First-principles data

formula & system & theory & remark & result \\
\hline
monoclinic ZrO2 & chlorine at the oxygen position (Cl_O), at the O site with 3 Zr neighbors (average distance 2.09 Å), spin moment 1 μB in the 0 charge state and 0 μB in the -1 charge state & HSE06 & - & trap level Et − Ev (1−/0) 5.13 eV; trap depth Ec − Et (1−/0) 0.16 eV \\
polar o-Hf0.5Zr0.5O2 co-doped on the cation sublattice with Al (9.38%) and V (9.38%) & unstressed, one Hf13Zr13Al3V3O64 special quasi-random structure, single-domain, long axis labelled 1, positive 3 along the polarization relative to the fluorite parent phase & PBEsol & not checked against measurements & stiffness coefficient C11 252 GPa; stiffness coefficient C22 328 GPa; stiffness coefficient C33 325 GPa; stiffness coefficient C23 116 GPa; stiffness coefficient C13 71 GPa; stiffness coefficient C12 101 GPa \\
a-In-Zn-O (cation ratio In:Zn = 1:2) & O atom (bonded to 3 In and 1 Zn; to 2 In and 1 Zn without the defect; 3.34 Å from the defect) at an O vacancy holding two H (charge 0; as two H on metals; the missing O was bonded to 1 In and 3 Zn; nearest metals Zn at 1.8 Å, In at 1.8 Å, Zn at 2.2 Å, Zn at 2.7 Å and In at 3.2 Å) & r2SCAN & such values missed their lab check; a learned potential made the glass & ¹⁷O quadrupole coupling constant (C_Q) 1.82 MHz; quadrupole asymmetry parameter η 0.61 \\
non-crystalline In–Ga–Zn oxide with [In]:[Ga]:[Zn] = 2:3:1 & O atom (bonded to 2 In and 1 Ga; 2.92 Å from the defect) at an O vacancy holding one H (charge -1; as H on metal; the missing O was bonded to 1 In, 2 Ga and 1 Zn; nearest metals In at 1.6 Å, Ga at 2.0 Å, Ga at 2.1 Å, Zn at 2.7 Å and Ga at 3.5 Å) & HSE06 on r2SCAN geometries & such values missed their lab check; a learned potential made the glass; it may ionize in a larger cell; metals trap two of the electrons, and in HSE06 such forms are almost never as stable as charge +1; the sign means little, as η is near 1 & ¹⁷O quadrupole coupling constant (C_Q) 4.57 MHz \\
β-Ga2O3 & complex formed by germanium at the gallium position and calcium at the gallium position (Ge_Ga–Ca_Ga), charge +1, spin 1/2, on the Ga site with 4 O at a mean 1.84 Å and the Ga site with 6 O at a mean 2.00 Å, about C1 symmetry, nucleus: Ca with 6 O at 2.18 to 2.31 Å, part of the defect, 2.31 Å from the atom with the most spin & r2SCAN on HSE06 geometries & - & ⁴³Ca quadrupolar coupling constant CQ -3.24 MHz; N↑ − N↓ in the atom's Voronoi cell -0.002 electrons \\
an extra K atom in amorphous Ru72B28 & relaxed from the largest voids, mean over sites & r2SCAN & this method missed its lab check; a learned potential made the glass; other atoms move most in some hops; single hops understate the barrier to diffusion & smallest single-jump activation barrier 2.45 eV \\
α-cristobalite SiO2(101) with 4.9 Q³ silanols/nm² & Cl atom (in Cl4Ta; bonded to Ta; accepting an H bond from O; one of 3 alike) of the adsorbed product of the step O-H* + TaCl5 → O-TaCl4* + HCl, areal coverage of 0.61 per square nanometer & HSE06 ΔSCF on r2SCAN+rVV10 geometries & not checked against measurements; the product may have lower forms & core-level Cl 2p3/2 binding-energy shift relative to Cl bonded to Ta in gaseous TaCl5, a mean over 5 such atoms -1.21 eV \\
gas-phase abstraction Sc(Me-amd)Cp2 + H → Sc(CH3NC(CH3)NCH2)Cp2 + H2 & Me-amd: N,N'-dimethylacetamidinate & ωB97X-D3(BJ) & - & reacting C-H bond length in reactant 1 1.11 Å; first-reactant Mayer bond order for the C–H bond that undergoes reaction 0.94; Hirshfeld charge q_Sc in reactant 1 0.42 e; Hirshfeld partial charge on C at the reaction center of the first reactant -0.06 e \\
As_2O≡Ga• centre near the interface of Al2O3 on Ga-terminated GaAs(001) & 0.8 Å into the GaAs from interface 1, the upper cation-terminated (001) face of GaAs against Al2O3, total charge 0, reaction: Ga• + H2 → Ga-H + H & HISS & one path at one site in one model; not checked against measurements & ΔE(∞), reactants and products each at infinite separation 1.29 eV \\
reaction Mo(PhEt)2* → Mo(cyclo[C(CHCH3)CHCHCHCHCH])(PhEt)* + H* on Mo(321) precovered with 9.0 NH per nm² & 1.67 nm² cell, PhEt: ethylbenzene & rev-vdW-DF2 & the layer rearranges into a higher form than its reference, and a lower one may exist; the search may have missed a lower arrangement of the layer & C-H bond length in the transition state (breaking bond) 1.48 Å; magnitude of the TS imaginary frequency with the slab atoms held fixed 836 cm-1; q_Bader(ads) at the TS -1.19 e; ZPE correction to the forward barrier -0.27 eV \\
free-standing h-BN monolayer with one hexagonal ring removed and its 6 rim atoms each terminated with one H, plus one Fe adatom & - & HSE06+rVV10 on r2SCAN+rVV10 geometries & the same calculation in r2SCAN+rVV10 missed its lab check & saddle-point energy for passing through, measured from the free-atom limit 0.84 eV; saddle-point energy for permeation through the sheet, relative to an adatom on the pristine sheet 0.83 eV \\
amorphous In-Ga-Zn oxide (In:Ga:Zn = 1:3:6) & In atom (bonded to 5 O; 3.08 Å from the defect) at an O vacancy (charge +2; the missing O was bonded to 1 In and 3 Zn; nearest metals Zn at 2.2 Å, Zn at 2.2 Å, Zn at 2.3 Å, In at 2.4 Å and Zn at 3.0 Å) & r2SCAN & not checked against measurements; a learned potential made the glass; includes a lasting rearrangement of the glass; without the cell's charged background, about 0.2 eV higher per unit of positive charge; with the core hole its sign may differ & ΔEB(In 1s, initial state) with respect to the pristine-film In average 0.70 eV; initial-state ΔBE(In 1s) vs. the same atom without the defect 0.43 eV \\
ZrO2 + 3.12 at.% Mg + 3.12 at.% Mo (cation basis), orthorhombic Pbca, antipolar & unstressed, disorder represented by a single Zr30MgMoO64 quasirandom cell & LDA & not checked against measurements & shortest lattice parameter of the pseudocubic cell 4.977 Å; bpc (apc ≤ bpc ≤ cpc) 5.024 Å; max(apc, bpc, cpc) 5.199 Å \\
gaseous AlBr3(py) & name: tribromo(pyridine)aluminium & G0W0@ωB97X-D3(BJ)//ωB97X-D3(BJ) & not checked against measurements & IE of occupied level 2, numbered from the top with degenerate levels merged 10.2 eV; IE of occupied level 3, numbered from the top with degenerate levels merged 10.6 eV; IE of occupied level 4, numbered from the top with degenerate levels merged 11.1 eV; IE of occupied level 5, numbered from the top with degenerate levels merged 11.6 eV; IE of occupied level 6, numbered from the top with degenerate levels merged 11.8 eV; IE of occupied level 7, numbered from the top with degenerate levels merged 12.3 eV \\
reaction Ni(Me-amd)* + H* → Ni* + HMe-amd* on Ni/Si-terminated NiSi(010) (axes b < a < c) & HMe-amd: N,N'-dimethylacetamidine, Me-amd: N,N'-dimethylacetamidinate & r2SCAN+rVV10//rev-vdW-DF2 & this method puts whole depositions too far uphill & reaction energy with each species adsorbed separately 0.34 eV \\
GaN & complex formed by manganese at the gallium position and aluminum at the gallium position (Mn_Ga–Al_Ga), charge 0, spin 2, about Cs symmetry, nucleus: Ga with 4 N at 1.95 Å, 3.18 Å from the atom with the most spin, mean of 2 alike & r2SCAN on HSE06 geometries & the isotropic part lacks core polarization; in a test radical the isotropic part was over 25% off the all-electron value & A_iso(⁶⁹Ga) 18.0 MHz; anisotropic part (A∥ − a_iso)/2 of the ⁶⁹Ga hyperfine interaction 0.85 MHz \\